Calculated properties

Q: What does HSE06 hybrid DFT give for U2Ti [P6/mmm, #191]?
A: The density of electronic states g(E) within roughly 0.2 eV on either side of the Fermi level is 0.871 states/eV per atom and the mean Fermi velocity ⟨v_F⟩ is 3.433 10⁵ m/s.

Q: What does r2SCAN meta-GGA give for Fe2Ru4InGa [P4/mmm, #123]?
A: The density of electronic states g(E) within roughly 0.2 eV on either side of the Fermi level is 0.889 states/eV per atom, the degree of spin polarisation around E_F is 55.26 % and the maximum site-projected spin moment is 3.160 Bohr magnetons.

Task: estimate the rev-vdW-DF2 result for Hf2TiSe6 [C2/m, #12].
Answer: density of electronic states g(E) within roughly 0.2 eV on either side of the Fermi level 0.153 states/eV per atom

Task: estimate the HISS result for LuAuP2 [P4/nmm, #129].
Answer: density of electronic states g(E) within roughly 0.2 eV on either side of the Fermi level 0.162 states/eV per atom